First-principles data

When gaseous SbFBr2 (name: dibromofluoroantimony) is calculated with G0W0@ωB97X-D3(BJ)//ωB97X-D3(BJ), the E_B of occupied level 1 (numbered from the HOMO, degenerate levels grouped) is 10.5 eV.
We ran r²SCAN+rVV10//rev-vdW-DF2 on the reaction Ni(tmeda)Cl* + AlH(CH3)2Cl* → NiH(tmeda)Cl* + Al(CH3)2Cl* on Al-terminated NiAl(100) (tmeda: tetramethylethylenediamine) (remark: this method puts whole depositions too far uphill; a bond is so stretched that an adsorbate may be little more than its pieces) and found that its reaction energy relative to isolated adsorbed species, without coadsorbate interactions is -0.32 eV.
When polar orthorhombic (Pca21) ZrO2 with Ga on 12.5% of the cation sites and compensating vacancies on 3.12% of the O sites ((111) film at 0% biaxial strain, one quasi-random Zr28Ga4O62 cell) is calculated with r²SCAN+rVV10 (remark: the polar phase is strongly distorted), the density ρ is 5.889 g/cm3 and the effective infrared-active mode frequency is 253 1/cm.
When a Nb_Hf-V_O pair in m-HfO2 (charge +2, spin 1/2, on the O site with 3 Hf at a mean 2.08 Å, about C1 symmetry, nucleus: Nb with 6 O at 1.92 to 2.24 Å, part of the defect and with the most spin) is calculated with r²SCAN on HSE06 geometries (remark: transition-metal guests' couplings missed their lab check; the orbital term is left out, and may be large; in a test radical the isotropic part was over 25% off the all-electron value), the anisotropic hyperfine constant b of ⁹³Nb (A∥ = a + 2b) is 49.8 MHz.
When (Y, V)-codoped t-HfO2 (P42/nmc) with dopants on 9.38% and 9.38% of cation sites, respectively (zero external stress, random alloy modelled by one Hf26Y3V3O64 SQS) is calculated with LDA (remark: not checked against measurements), the pseudocubic lattice parameter, shortest axis is 5.018 Å, the intermediate edge length of the pseudocubic cell is 5.049 Å and the longest pseudocubic lattice constant is 5.108 Å.
We ran r2SCAN on the point defect F_O in C-type Y2O3 (M_tot = 1 μ_B at q = 0, M_tot = 0 μ_B at q = -1, metastable state at q = 0) (remark: it has rearranged away from the named sites; such energies were too low in their lab check) and found that its Franck-Condon photoionization energy for electron release from charge -1 is 1.49 eV.
We ran r2SCAN on a Zn atom (bonded to 4 O; 3.91 Å from the defect) at an O vacancy holding two H (charge 0; as two H on metals; the missing O was bonded to 1 In and 3 Zn; nearest metals Zn at 1.9 Å, Zn at 2.0 Å, In at 2.1 Å, Zn at 2.7 Å and Zn at 2.9 Å) in amorphous In-Zn-O with In:Zn = 1:2 (remark: not checked against measurements; a learned potential made the glass; with the core hole its sign may differ) and found that its initial-state contribution to the Zn 1s binding energy shift from the average over Zn atoms in the defect-free film is 0.04 eV and its Zn 1s binding energy shift in the initial-state approximation, relative to the same atom without the defect is -0.05 eV.
We ran r²SCAN+rVV10 on r²SCAN geometries on (0001) cleavage through a layer of substitutional Au on Ru sites in Ru (P63/mmc) (3.95 Au atoms/nm² (1 per 4 primitive surface cells), charge-neutral supercell, cleaved between atomic layers 2.13 Å apart) (remark: not checked against measurements) and found that its relaxed W_sep (total for the two surfaces) is 5.45 J/m2.
When a Be_Al-V_N pair in AlN (charge +1, spin 1/2, about Cs symmetry, nucleus: Al with 4 N at 1.88 to 1.91 Å, 3.0 Å from the atom with the most spin, mean of 2 alike) is calculated with DD-PBE0 on HSE06 geometries, the net unpaired spin inside the atomic Voronoi polyhedron is 0.004 electrons.
When a Si dangling bond (backed by two Si and one Ge) with added Cl near the interface of HfO2/SiO2 on Si0.5Ge0.5(001) strained to Si (0.6 Å into the Si0.5Ge0.5 from interface 1, the upper (001) face of Si0.5Ge0.5 against SiO2) is calculated with HSE06 (remark: one site in one model; shallow levels aren't counted; a lower structure may be missing), the q (E_VBM ≤ E_F ≤ E_CBM, Si0.5Ge0.5) is 0.00 e.
When gaseous Ta(NtBu)(OH)3 (name: (tert-butylimido)trihydroxotantalum) is calculated with binary-encounter-Bethe (BEB) theory on G0W0 levels//ωB97X-D3(BJ) (remark: not checked against measurements), the total electron-impact ionization cross section at the peak is 24.8 Å² and the incident electron energy at maximum ionization cross section is 78 eV.
We ran r²SCAN+rVV10//rev-vdW-DF2 on an adlayer of Cp on Al-terminated D023-ZrAl3(110) (surface cell area 2.45 nm²) (remark: not checked against measurements) and found that its adlayer formation energy per adsorbate at 3.7/nm², with gaseous CH4 and H2 as reference states is 5.95 eV, its adlayer formation energy per adsorbate at 4.1/nm², with gaseous CH4 and H2 as reference states is 6.04 eV, its adlayer formation energy per adsorbate at 4.5/nm², with gaseous CH4 and H2 as reference states is 6.21 eV and its adlayer formation energy per adsorbate at 4.9/nm², with gaseous CH4 and H2 as reference states is 6.40 eV.